Computed values

Task: estimate the HSE06 on r²SCAN geometries result for a Ga atom (bonded to 4 O; 3.13 Å from the defect) at an O vacancy with one H 3.8 Å away (charge -1; as H on metal; the missing O was bonded to 1 In, 1 Ga and 2 Zn; the metals nearest to the vacant site are Zn at 1.6 Å, In at 1.6 Å, Zn at 2.1 Å, Zn at 2.4 Å and Ga at 2.9 Å) in amorphous In-Ga-Zn oxide (In:Ga:Zn = 1:1:4) (remark: such values missed their lab check; a learned potential made the glass; it may ionize in a larger cell; metals trap two of the electrons, and in HSE06 such forms are almost never as stable as charge +1).
Answer: gallium-71 quadrupolar coupling C_Q 8.0 MHz

Q: What does HSE06 on r²SCAN geometries give for a Ga atom (bonded to 4 O; 3.19 Å from the defect) at an O vacancy holding one H (charge -1; as H on metal; the missing O was bonded to 4 Ga; nearest metals Ga at 1.4 Å, Ga at 1.8 Å, Ga at 2.3 Å, Ga at 2.5 Å and Ga at 3.3 Å) in a-In-Ga-O (cation ratio In:Ga = 1:5) (remark: such values missed their lab check; a learned potential made the glass; it may ionize in a larger cell; metals trap two of the electrons, and in HSE06 such forms are almost never as stable as charge +1)?
A: The gallium-71 quadrupolar coupling C_Q is 21.2 MHz.

Q: What does r²SCAN+rVV10//rev-vdW-DF2 give for surface decomposition of AlF2* to AlF* + F* on the Al termination of Ni2Al3(10-11) (remark: this method puts whole depositions too far uphill)?
A: The reaction energy with each species adsorbed separately is -0.27 eV.

Task: estimate the r2SCAN result for an In atom (bonded to 5 O; 2.81 Å from the defect) at interstitial H (charge -1; as a hydroxyl; nearest metals Zn at 2.6 Å, In at 2.8 Å, Ga at 2.8 Å, In at 2.8 Å and Zn at 2.9 Å) in a-InGaZnO (In:Ga:Zn = 3:1:2) (remark: not checked against measurements; a learned potential made the glass; it may ionize in a larger cell; metals trap two of the electrons, and in HSE06 such forms are almost never as stable as charge +1; without the cell's charged background, about 0.2 eV higher per unit of positive charge; with the core hole its sign may differ).
Answer: initial-state In 1s core-level binding energy shift relative to the In average in the defect-free film 0.11 eV and In 1s BE shift (initial state only, same atom, defective minus pristine) 0.12 eV

Task: estimate the HISS + one-dimensional multiphonon theory with HSE06 coupling result for an As–As defect pair (AsSi–AsSi) in Si-I (M_tot = 0 μ_B at q = +2, M_tot = 1 μ_B at q = +1) (remark: the pair isn't bound at some charges; from an extrapolated curve; other routes probably dominate; such values missed their lab check badly, and real capture can be far faster).
Answer: direct MPE electron capture cross section at 300 K (initial charge +2) 6.8e-17 cm²

Task: estimate the transition-state theory on RPBE//r²SCAN+rVV10 result for the reaction O-Hf(C5H5)(NMe2)2* + H2O → O-Hf(C5H5)(NMe2)(OH)* + HNMe2 (co-reactant's ligand exchange; following O-H* + HfCp(NMe2)3 → O-Hf(C5H5)(NMe2)2* + HNMe2; the grafted Hf is bonded to two O of the surface) on amorphous InGaZnO4 with 6.9 OH groups per square nanometer (periodic surface cell, 1.16 nm²) (remark: r2SCAN+rVV10 missed its lab check on barriers; a higher saddle may lie on the way; a lower path may exist; one patch of a glass that a learned potential made; the saddle may be that of another motion).
Answer: base-10 logarithm of the rate constant (s⁻¹) at 300 °C, with the adsorbed state as the initial state 10.8

Task: estimate the r²SCAN ΔSCF on r²SCAN+rVV10 geometries result for a Cl atom (bonded to 3 Y of the surface) of reacted HCl (split into Cl (on Y) and H (on O)) on clean Y2O3(111) (bixbyite, space group Ia-3) (adsorbed at a surface density of 0.52 × 10¹⁴ per cm²) (remark: not checked against measurements; other products may be lower).
Answer: EB(Cl 2p3/2) − EB(Cl 2p3/2, Cl bonded to H in HCl gas) -4.01 eV, initial-state component of the Cl 2p3/2 binding energy shift with respect to Cl bound to H in gaseous HCl -1.55 eV and screening contribution to the Cl 2p3/2 binding energy shift with respect to Cl bound to H in gaseous HCl -2.46 eV

Q: What does r²SCAN+rVV10 give for the etch step (*O)3Si(OH) + HCl(g) → (*O)2SiCl(OH) + *OH (HCl breaking the Si-O back bond) on non-crystalline SiO2 with free OH at an areal density of 1.4 nm⁻² (surface Si with pre-reaction bonds to O of 1.62, 1.63, 1.65 and 1.66 Å, of which the 1.66 Å one breaks, lateral cell area 1.45 nm²) (remark: this method missed its lab check on barriers; one patch of a glass that a learned potential made; one site of one small amorphous model; the surface is metastable, as it has a lower form)?
A: The ΔE‡ relative to the adsorbed reactants is 0.81 eV, the barrier height relative to the separated reactants is 0.42 eV and the reverse barrier is 1.87 eV.

Task: estimate the DD-PBE0 on HSE06 geometries result for W on Ge's site in rutile GeO2 (P42/mnm) (charge +1, spin 1/2, about D2h symmetry, nucleus: O with 2 Ge at 1.89 to 1.94 Å and 1 W at 1.94 Å, 1.94 Å from the atom with the most spin, mean of 4 alike).
Answer: isotropic ¹⁷O HFCC 4.42 MHz, uniaxial hyperfine constant b of the oxygen-17 nucleus (A∥ = a + 2b) -2.86 MHz, nuclear quadrupole coupling constant of ¹⁷O 4.12 MHz and ∫(ρ↑ − ρ↓) dV over the atom's Voronoi cell 0.032 electrons

Q: What does r²SCAN+rVV10//rev-vdW-DF2 give for the bond scission of adsorbed CH3CH that gives CH2CH* and H* on rhodium (100) (remark: the same calculation in rev-vdW-DF2 missed its lab check)?
A: The Ea from the adsorbed reactant is 0.49 eV.

Q: What does r2SCAN give for an O atom (bonded to 4 In; 2.87 Å from the defect) at interstitial H (charge -1; as a hydroxyl; nearest metals In at 2.3 Å, In at 2.7 Å, In at 2.7 Å, In at 2.8 Å and In at 3.1 Å) in amorphous In2O3 (remark: such values missed their lab check; a learned potential made the glass; it may ionize in a larger cell; metals trap two of the electrons, and in HSE06 such forms are almost never as stable as charge +1; includes a lasting rearrangement of the glass; the sign means little, as η is near 1)?
A: The nuclear quadrupole coupling constant C_Q of ¹⁷O is -2.06 MHz and the EFG tensor asymmetry is 0.95.

Task: estimate the PBEsol on r²SCAN+rVV10 geometries result for an orthorhombic (Pca2_1) Hf0.5Zr0.5O2(001) ferroelectric capacitor with O-terminated RuO2(100) electrodes at zero bias (8 cation planes thick, ordered alloy, rutile RuO2 strained to fit the film, abrupt single-domain model, polarization counted from cubic fluorite, with 1/2 H added for each outermost cation at its top interface, at the top electrode) (remark: the same calculation in r2SCAN+rVV10 missed its lab check; an electrode reconstructed; sensitive to spin; includes any change in the interface's bonding).
Answer: switching-induced shift of the electron injection barrier (P away from minus toward the electrode) 0.75 eV

Q: What does HSE06 (partly with r²SCAN force constants) + T-matrix and Boltzmann transport give for a Sn substitutional on C (SnC) in 3C-SiC (F-43m, cubic) (defect charge +3, spin moment 3 μB, concentration 1·10²⁰ cm⁻³, neglecting scattering by free electrons and holes) (remark: the same calculation in r2SCAN missed its lab check on dopants that give free carriers; leaves out scattering by the defect's spin or reorientation; may not be converged in the phonon mesh; from a small supercell, whose images affect the defect strongly)?
A: The phonon thermal conductivity at 300 K with the defect's mass mismatch but unchanged force constants is 198 W/m·K.

Q: What does binary-encounter-Bethe (BEB) theory on Hartree-Fock orbitals with an ωB97M-V threshold give for gaseous ZnEtPh (name: ethyl(phenyl)zinc) (remark: this method missed its lab check)?
A: The total electron ionization (EI) cross-section maximum is 21.1 Å².

Task: estimate the r²SCAN+rVV10 with HSE06 band edges result for a C substitutional on Sb (CSb) in ordered AlSb0.75As0.25 (P-43m, cubic) (ordered alloy, chemical potentials referenced to the elemental phases) (remark: not checked against measurements).
Answer: formation energy (EF = Eg/2) 1.58 eV and energetically most favorable charge state, Fermi level halfway between VBM and CBM -1 e

Q: What does rev-vdW-DF2//r²SCAN+rVV10 give for the reaction Br(g) → Br(surface) on TiSi2(C54)(001), rearranged from the bare surface, at 15.3 adsorbed Br per nm² (1.57 nm^2 surface supercell) (remark: not checked against measurements; a lower structure may exist; a rebuilt layer, which a real surface needn't reach; r2SCAN+rVV10's magnetism here may be an artefact)?
A: The ΔEr averaged over coverage from 0 to this value is -2.72 eV.

Task: estimate the r²SCAN on HSE06 geometries result for a Zr substitutional on Al (ZrAl) in wurtzite AlN (P6_3mc, hexagonal) (-1 charge state, spin-1, near-C_3v symmetry).
Answer: integrated spin density summed over all Al sites 0.44 electrons, integrated spin density summed over all N sites 0.50 electrons and integrated spin density summed over all Zr sites 1.06 electrons

Task: estimate the HSE06-D3(BJ) on r²SCAN+rVV10 geometries result for a parallel bilayer of MoGe2N4 sliding from AbBcBbA BcCaCcB to AbBcBbA CaAbAaC stacking (sites lettered from the bottom, anions in capitals) (remark: not checked against measurements).
Answer: change in the electrostatic potential jump, upper minus lower vacuum -241.3 mV and switchable 2D polarisation (half the magnitude of the change in vertical dipole per unit area) 1.068 pC/m

Task: estimate the r²SCAN+rVV10//rev-vdW-DF2 result for dissociation of adsorbed cyclo[CH2CHCHCHCHCHCHCH] into adsorbed cyclo[CHCHCHCHCHCHCHCH] and adsorbed H on the Al/Cu-terminated η2-CuAl(001) slab (axis convention b < c < a) (remark: not checked against measurements).
Answer: reaction energy with each species adsorbed separately -0.14 eV

Task: estimate the PBEsol ΔSCF on r²SCAN geometries result for Y on Hf's site next to a vacancy of O in HfSiO4 (I41/amd) (charge -1, atom: Hf with 7 O at 2.09 to 2.26 Å, 2.3 Å from the defect) (remark: such values missed their lab check, which had only other elements; the frozen core may make Hf's shifts 10 to 20% too large).
Answer: Hf 4f core-level binding energy shift from the defect-free crystal -0.62 eV

Q: What does HSE06 ΔSCF on r²SCAN+rVV10 geometries give for a C atom (bonded to 3 H and C; one of 4 alike) of intact adsorbed Si(OEt)4 on bare monoclinic HfO2(001) (coverage 0.95 per nm²) (remark: not checked against measurements; the surface is metastable, as it has a lower form; partly dissociated, with a bond stretched by over 18%; at best metastable, as a reacted form is lower)?
A: The shift in C 1s core-electron binding energy from that of C bonded to 3 H and C in gas-phase Si(OEt)4 is 0.00 eV.

Task: estimate the r2SCAN result for interstitial H (H_{i}) in MgO (Fm-3m, cubic) (M_tot = 0 μ_B at q = +1, M_tot = 1 μ_B at q = 0) (remark: one charge is never the lowest (negative U); from an extrapolated curve; such values missed their lab check).
Answer: structural relaxation energy of the q = 0 state from the atomic positions of the q = +1 state 2.56 eV

Q: What does LDA give for polar orthorhombic (Pca21) Hf0.75Zr0.25O2 with Ca on 6.25% of the cation sites and compensating vacancies on 3.12% of the O sites (stress-free, one quasi-random Hf23Zr7Ca2O62 cell, uniform polarization reversal with oxygen crossing the cation planes, through Pbcm) (remark: the same calculation in r2SCAN+rVV10 missed its lab check; real films switch at far lower fields)?
A: The theoretical intrinsic coercivity from the steepest slope of the polarization-reversal path, forward is 19.2 MV/cm and the intrinsic coercive field for backward switching, from the steepest slope of the energy path is 19.2 MV/cm.

Task: estimate the HSE06 result for Ga substituting for Al near the interface of Al2O3 with the cation-terminated In0.5Ga0.5As(001) surface (2.0 Å into the amorphous Al2O3 from interface 2, the lower cation-terminated (001) face of In0.5Ga0.5As against Al2O3, at a site bonded to 4 O) (remark: one site in one model; shallow levels aren't counted; includes a wider rearrangement of the stack).
Answer: defect charge q stable over the whole In0.5Ga0.5As bandgap 0.00 e